Computed values

## LiAgPb2Cl6 (R3)
LDA results
remark: doubtful
electron effective mass: 1.21 m_0

## ordered SrIn0.5Ga1.5Ag2 (P-4m2)
SCAN results
remark: doubtful
optical reflectivity at a wavelength of 589 nm: 75.34 %
absorption index k at 589 nm: 4.163